First-principles data

When a B_Si center (site 1 of 10) in trigonal Si5Sn (P3m1) (1 in every 30 substituted) is calculated with DFT (PBEsol), the energy of substitution is 0.10 eV.
When a Zn_Ni center (site 2 of 2) in alpha-MoNiO4 (C2/m) (1 in every 4 substituted) is calculated with DFT (r2SCAN), the M_tot per cell is 5.998 Bohr magnetons and the maximum spin magnetic moment on a single atom is 1.653 Bohr magnetons.